We ran BEEF-vdW on a Hf dopant on a Ti site (13-fold site) in intermetallic ZrTi₄Ir (C2/m) (on 1 of 24 sublattice sites) (remark: doubtful: it includes the strain energy of another functional's geometry) and found that its substitution energy is 0.3 eV.
We ran PET-OMat-S (machine-learned potential) on a Ge dopant on a Si site in hafnium silicide (Hf₅Si₃) (P6₃/mcm) (on 1 of 18 sublattice sites) and found that its substitution energy is 0.2 eV.
When a Ge dopant on a Sn site (site 2 of 2) in magnesium tin selenide (MgSn₄Se₅) (C2/m) (on 1 of 12 sublattice sites) is calculated with PET-OMat-S (machine-learned potential), the substitution energy is 0.5 eV.
We ran PBEsol on a Ca dopant on a Mg site in magnesium cadmium zinc oxide (MgCdZnO₃) (C2/m) (on 1 of 6 sublattice sites) and found that its substitution energy is -0.7 eV.
When an As dopant on a Ge site in barium rhodium germanide (BaRh₃Ge₂) (P6/mmm) (on 1 of 12 sublattice sites) is calculated with rev-vdW-DF2 (remark: doubtful: it includes the strain energy of another functional's geometry), the substitution energy is -0.1 eV.
We ran MACE-MPA-0 (machine-learned potential) on a Sn dopant on a Ti site in intermetallic Ti₂Ag (I4/mmm) (on 1 of 18 sublattice sites) and found that its substitution energy is -0.1 eV.
When P substituting for S (site 1 of 2) in a sheet of Pt3TeS4Se (1 in 16) is calculated with MS0 (remark: doubtful: it includes the strain energy of another functional's geometry), the substitution energy is 1.1 eV.
We ran rev-vdW-DF2 on Te substituting for Se in Y4AsP2Se (P2/m) (1 in 4) (remark: doubtful: it includes the strain energy of another functional's geometry) and found that its substitution energy is 1.3 eV.
We ran MACE-MPA-0 (machine-learned potential) on a Pb dopant on a Tl site in thallium rhenium chloride (Tl₂ReCl₆) (Fm3̄m) (on 1 of 8 sublattice sites) (remark: not the ground state; doubtful: the cell's symmetry or starting geometry may have kept it from a lower structure) and found that its substitution energy is 0.6 eV.
When an Y dopant on a La site (site 2 of 2) in intermetallic La₆RuIr₂Rh (R3) (on 1 of 18 sublattice sites) is calculated with r²SCAN, the substitution energy is 0.0 eV.
When a Si dopant on a Ge site in GeSnSr₂Zn₂ (P6̄m2) (on 1 of 4 sublattice sites) is calculated with optB88-vdW (remark: doubtful: it includes the strain energy of another functional's geometry), the substitution energy is 0.4 eV.
We ran HSE06 on a Ga dopant on a Sb site in strontium silver copper antimonide (SrAgCu₂Sb₂) (P3̄m1) (on 1 of 8 sublattice sites) and found that its substitution energy is 0.6 eV.